formula & system & method & remark & energy relative to the polar Pca21 film [meV per formula unit] \\
\hline
N-doped Pca2₁ ZrO₂ with N substituting on 3.12% of the anion sublattice and compensating O vacancies on 1.56% of O sites & epitaxially constrained to the polar phase's +2% biaxially strained (001) plane, in its own most stable orientation, Zr₃₂O₆₁N₂ cell & HSE06 on r²SCAN+rVV10 geometries & not checked against measurements & -16.0 \\
Y-substituted Pbca HfO₂ (antipolar orthorhombic), Y/(all cations) = 6.25%, compensating O vacancy site fraction = 1.56% & on a (001) polar-phase template at 0% epitaxial strain, in its own energetically favored orientation, one Hf₃₀Y₂O₆₃ quasirandom configuration & DFT-r2SCAN & not checked against measurements & -11.9 \\
ZrO₂:Sn (6.25 cat%) in the monoclinic P21/c phase & on a (001) polar-phase template at +2% epitaxial strain, in its own energetically favored orientation, one Zr₃₀Sn₂O₆₄ quasirandom configuration & DFT (LDA) & not checked against measurements & -65.2 \\
Hf₀.₅Zr₀.₅O₂:Ti (12.5 cat%) in the monoclinic P21/c phase & on a (001) polar-phase template at -2% epitaxial strain, in its own energetically favored orientation, one Hf₁₄Zr₁₄Ti₄O₆₄ quasirandom configuration & DFT-r2SCAN & not checked against measurements & -52.2 \\